{"compound": "monoclinic CsTaSBr₄", "space_group": "C2", "system": "(100) slab, 5.6 Å thick film", "method": "DFT-HSE06", "computed direct band gap [eV]": 3.291}
{"compound": "MnSiGe", "space_group": "Fmm2", "method": "DFT-PBEsol", "density ρ [g/cm^3]": 6.926, "mean nearest-neighbour distance [Å]": 2.460, "mean Si–neighbor distance (10 nearest neighbors) [Å]": 2.549, "mean Ge–neighbor distance (10 nearest neighbors) [Å]": 2.557}